ScPtSb(110) [F$\bar{4}$3m] grown on GaAs(110) [F$\bar{4}$3m] was studied in r2SCAN+rVV10, where its work of separation equals 1.21 J/m², its shortest distance across equals 2.49 Å and its interface dipole equals -0.367 eV.
1L-WSTe/1L-ZrS$_2$ was studied in r2SCAN+rVV10 with HSE06 band edges (remark: unreliable, as it has next to no gap; this method failed a lab check: barrier for holes), where its hole barrier from the lower sheet into the upper equals -1.78 eV.
ScOBr on Mo0.5W0.5Te2 was studied in r2SCAN+rVV10, where its binding energy equals 12.1 meV/Å², its spacing equals 3.72 Å and its interface dipole equals -0.0836 eV.
a film of In$_2$Ge$_2$O$_7$(010) [C2/m] on C(111) [Fd$\bar{3}$m] was studied in r2SCAN+rVV10 with HSE06 band edges, where its conduction offset (film less substrate) equals -3.55 eV.
Within r2SCAN+rVV10, I4/mmm Ba2ZrO4(001) on P63mc BeO(10-10) is found to have a work of separation of 1.59 J/m², a shortest distance across of 1.71 Å and an interface dipole of -3.26 eV.
a film of SnS$_2$(0001) [P$\bar{3}$m1] on MgTe(10$\bar{1}$0) [P6$_3$mc] was studied in r2SCAN+rVV10 with HSE06 band edges, where its valence offset (film less substrate) equals -1.43 eV and its conduction offset (film less substrate) equals -2.26 eV.
Experimentally, LaN (Fm-3m) has a density of 6.73 g/cm³ and a cohesive energy of 1205 kJ/mol (heats of formation). Within r2SCAN meta-GGA, rock-salt LaN [Fm-3m] is found to have a density of 6.80 g/cm³, an energy above competing phases of 12 meV/atom and a cohesive energy of 5.88 eV/atom.
Within r2SCAN+rVV10 with HSE06 band edges, a film of ScSe(100) [Fm$\bar{3}$m] on CaCl$_2$(110) [Pnnm] (remark: this method failed a lab check: a barrier's change between two metals on one substrate) is found to have an electron barrier of 1.53 eV and a hole barrier of 5.52 eV.
MgF$_2$(101) [P4$_2$/mnm] grown on NdBO$_3$(011) [Pnma] was studied in r2SCAN+rVV10, where its work of separation equals 1.14 J/m², its shortest distance across equals 2.05 Å and its interface dipole equals 2.12 eV.
Within r2SCAN+rVV10 with HSE06 band edges, Rh(111) on monoclinic tungsten trioxide-structured WO$_3$(010) is found to have an electron barrier of 0.105 eV.
Within r2SCAN+rVV10 with HSE06 band edges, ML GaSe supported on MoSi$_2$(110) (remark: this method failed a lab check: a barrier's change between two contacts, against spectra) is found to have an electron barrier of 0.595 eV and a hole barrier of 2.39 eV.
RuAl(100) [Pm$\bar{3}$m] grown on SrZn$_2$P$_2$(0001) [P$\bar{3}$m1], fit 2 was studied in r2SCAN+rVV10 (remark: this method failed a lab check: work of separation), where its work of separation equals 3.71 J/m².